Computed values

Crystal & Symmetry & Method & Modulus of rigidity (G) [GPa] & Young's modulus E [GPa] & Poisson ratio & Density [g/cm3] & B [GPa] & Ranganathan–Ostoja-Starzewski anisotropy index & experiment \\
\hline
Rb2CoAgH6 & P-3m1, No. 164 & r²SCAN & 12.3 & 31.6 & 0.28 & 3.77 & 22.3 & 5.5 & - \\
Mg7Zr & Fm-3m & r²SCAN & 19.1 & 50.5 & 0.32 & 2.40 & 46.4 & 7.0 & - \\
Fr2YbBr4 & I4/mmm, No. 139 & r2SCAN+rVV10 & 7.0 & 18.7 & 0.33 & 5.40 & 18.7 & 5.2 & - \\
Ta8Nb2Pd & C2/m, No. 12 & r²SCAN & 60.3 & 164 & 0.36 & 14.8 & 201 & 0.02 & - \\
CsAgBr2 & Cmcm, No. 63 & r2SCAN+rVV10 & 8.2 & 22.0 & 0.34 & 5.04 & 22.2 & 0.51 & - \\
CrO3 & Pnma, No. 62 & r2SCAN+rVV10 & 14.0 & 33.9 & 0.21 & 3.06 & 17.6 & 1.2 & CrO3 (orthorhombic, Ama2): density = 2.82 g/cm³ (X-ray) \\
Y2Pt4ZnSi3 & P-4m2, No. 115 & r²SCAN & 34.0 & 95.3 & 0.40 & 10.6 & 158 & 4.6 & - \\
Nb4Ru5Pt & C2/m, No. 12 & r²SCAN & 98.5 & 262 & 0.33 & 11.5 & 255 & 0.23 & - \\
Ta6Cr5Al & Immm & r²SCAN & 75.7 & 203 & 0.34 & 12.7 & 207 & 0.19 & - \\
Y2GeO5 & C2/c, No. 15 & r²SCAN & 53.1 & 132 & 0.24 & 4.86 & 79.0 & 0.91 & Y2GeO5 (phase not stated): density = 4.83 g/cm³ \\
SrNi2Al3 & Cmcm, No. 63 & r²SCAN & 52.6 & 132 & 0.26 & 4.58 & 89.6 & 0.71 & - \\
Ti2PtAu & P4/mmm, No. 123 & r²SCAN & 75.5 & 198 & 0.31 & 12.6 & 176 & 0.70 & - \\
Dy2W3O12 & C2/c & r²SCAN & 40.4 & 104 & 0.29 & 7.78 & 81.6 & 0.52 & density = 7690 kg/m³ \\
ScWN3 & P2_1/m, No. 11 & r²SCAN & 61.8 & 162 & 0.31 & 6.48 & 140 & 0.80 & - \\
La2IrPdP2 & P-6m2, No. 187 & r²SCAN & 43.7 & 117 & 0.34 & 8.42 & 117 & 0.26 & - \\
Y3Ir2Si2 & Cmcm, No. 63 & r²SCAN & 60.6 & 157 & 0.29 & 8.41 & 125 & 0.14 & - \\
V2ZnN & P6_3/mmc, No. 194 & r²SCAN & 117 & 285 & 0.22 & 6.49 & 170 & 0.11 & - \\
V4GaC3 & P6_3/mmc, No. 194 & r²SCAN & 174 & 420 & 0.20 & 6.22 & 237 & 0.03 & - \\
HfMnCo2Ir2Ga2 & P-4m2 & r²SCAN & 82.3 & 217 & 0.32 & 13.1 & 199 & 1.0 & - \\
IrCuZn & C2/m, No. 12 & r²SCAN & 63.6 & 172 & 0.35 & 13.5 & 193 & 1.6 & - \\
Ni2SnSb & Pmmn & r²SCAN & 60.0 & 156 & 0.30 & 8.74 & 128 & 0.34 & - \\
Bi2SbTe3 & P-3m1 & r2SCAN+rVV10 & 20.0 & 49.9 & 0.25 & 7.50 & 31.1 & 2.1 & - \\
Pb2(SO4)F2 & C2/c, No. 15 & r²SCAN & 19.4 & 53.5 & 0.38 & 6.98 & 72.4 & 0.59 & density = 6.96 g/cm³ (grandreefite, single crystal, calculated from X-ray cell) \\
TiVAl & P6_3/mmc, No. 194 & r²SCAN & 85.7 & 206 & 0.20 & 4.47 & 113 & 0.12 & - \\
barium monoferrite (BaFe2S4) & I4/m & r²SCAN & 16.7 & 42.3 & 0.27 & 3.90 & 30.6 & 1.8 & - \\
TiAs2 & Pnnm, No. 58 & r²SCAN & 75.4 & 185 & 0.23 & 6.36 & 113 & 0.03 & - \\
Mg2NiRuSb2 & Ibam, No. 72 & r²SCAN & 41.1 & 107 & 0.30 & 6.62 & 89.7 & 0.74 & - \\
SeF & P1, No. 1 & r2SCAN+rVV10 & 6.4 & 16.4 & 0.29 & 4.01 & 10.5 & 4.5 & - \\
La3ZnAlSe7 & P6_3, No. 173 & r2SCAN+rVV10 & 25.6 & 66.2 & 0.29 & 5.67 & 52.9 & 0.88 & - \\
Ca2Mg3Ir2 & C2/m, No. 12 & r²SCAN & 31.4 & 80.8 & 0.29 & 5.92 & 61.6 & 0.66 & - \\
Ti4CuAu3 & P4mm, No. 99 & r²SCAN & 67.2 & 176 & 0.31 & 10.8 & 154 & 1.1 & - \\
PtVS2 & P6_3/mmc, No. 194 & r²SCAN & 75.9 & 194 & 0.28 & 8.30 & 129 & 1.5 & - \\